Calculated properties

rigid-ion Morse (force field) gives magnesium chromite (space group Fd-3m) (ε_[111] = -1.6%, uniaxial) (remark: not the ground state) an energy difference ΔE with respect to the unstrained lattice of 1.982 meV atom⁻¹ and an axial stress under uniaxial loading (tensile positive) of -3.712 GPa. r²SCAN predicts that a freestanding sheet of CaH2O2 has an EA of 0.76 eV. GGA-PBEsol gives Zn8S2Se3Te3 (space group Pm) (under biaxial strain of -4.5% in the (001) plane, other dimensions fixed) (remark: doubtful: the gap is so narrow that the bands may be inverted) a CBM effective mass of 0.09 mₑ. PET-OMAD-S (machine-learned potential) predicts that In5Ga3O12 (space group P1) (-1% biaxial strain in the (001) plane) has a cell volume per atom of 11.0 Å³ per atom. SevenNet-0 (machine-learned potential) gives SnGe7 (space group P3m1) ((0001) plane strained biaxially by +3%) a cell volume per atom of 26.1 Å³ per atom. r2SCAN+D3(BJ) gives PHF2 (space group P212121) (+2% biaxial strain in the (001) plane) a maximum distance from F to its first-shell neighbors of 1.610 Å and a perpendicular strain ε⊥ along the (001) normal of -0.350 %. GGA-PBEsol gives CoAgInSb (space group Pmn21) a net spin moment of 0.13 Bohr magnetons per atom. optB88-vdW gives a freestanding sheet of BiSbS3 (-0.8% equibiaxial in-plane strain) (remark: doubtful) an EA of 5.51 eV. GGA-PBE gives Ni4MgGe (space group P-6m2) a density of electronic states g(E) within roughly 0.2 eV on either side of the Fermi level of 0.625 states/eV per atom. HSE06@PBE predicts that strontium nitride bromide (space group R-3m) has a theoretical direct band gap of 2.970 eV. GGA-PBE predicts that PtCoOSe (space group R3m) (+3% strain along the [11-20] axis, no transverse cell relaxation) has a nearest-neighbor distance averaged over all atoms of 2.082 Å, a minimum first-shell coordination distance d_min of Co of 2.066 Å and a maximum distance from Co to its first-shell neighbors of 2.263 Å. GGA-PBE predicts that Mg2SiGeO6 (space group R3) has a lattice parameter along the a axis of 4.977 Å, a cell length c of 13.20 Å, a density of 4.315 g/cc and a nearest-neighbor distance averaged over all atoms of 1.869 Å.